Task: estimate the r2SCAN result for the (111) surface of V3WFe8Ga4 [Pm-3m].
Answer: γ_surf 2.49 J m⁻²

Q: What does r2SCAN+rVV10 give for the (100) face of orthorhombic scandium(III) telluride [Fddd]?
A: The γ_surf is 0.50 J m⁻².